Calculated properties

Q: What does r2SCAN+D3(BJ) give for 1T-TiSSe?
A: The E_form is -1.4 eV/atom.

Task: estimate the BEEF-vdW result for a neutral Co-on-Si antisite defect (site 2 of 3) in Pt3CoCa2Si4 (No. 115) (calculated in a cell of 30 atoms).
Answer: electronic DOS in a window of about ±0.4 eV centered on the Fermi energy 0.571 states/eV per atom, spin polarization ratio near the Fermi energy -6.18 % and largest atomic spin magnetic moment 1.491 μB

Task: estimate the DFT (r2SCAN) result for Cu2Pd10ReTi3 (No. 47).
Answer: electronic DOS in a window of about ±0.4 eV centered on the Fermi energy 0.706 states/eV per atom, spin polarization ratio near the Fermi energy 39.50 % and largest atomic spin magnetic moment 2.554 μB

Task: estimate the DFT (r2SCAN) result for a neutral Au-on-Ag antisite (site 7 of 8) in AuAg8In3 (P3m1) (48-atom cell, from the pure elements).
Answer: formation energy E_f -0.2 eV

Task: estimate the MS0 result for BiAuMgTe3 (No. 11).
Answer: electronic DOS in a window of about ±0.4 eV centered on the Fermi energy 0.244 states/eV per atom

Q: What does r2SCAN+rVV10 give for CdMn2Br6 (C2/m)?
A: The average interlayer spacing is 6.284 Å.

Task: estimate the hybrid DFT (HSE06) result for the (11-20) face of WTa2N3 (No. 187) (8.7 Å thick film).
Answer: calculated electronic band gap 0.0 eV

Q: What does DFT-PBEsol give for a neutral Ru vacancy (site 2 of 3) in V2Mn3Ru3 (R3m) (32-atom cell) (remark: doubtful)?
A: The electronic DOS in a window of about ±0.4 eV centered on the Fermi energy is 0.924 states/eV per atom, the spin polarization ratio near the Fermi energy is 47.22 %, the net magnetic moment of the simulation cell (spin only) is 25.1 μB and the largest atomic spin magnetic moment is 3.027 μB.